Calculated properties

(10$\bar{1}$0)-oriented CaMgNi surface (#189), NM calculation by r2SCAN => surface energy 0.90 J/m2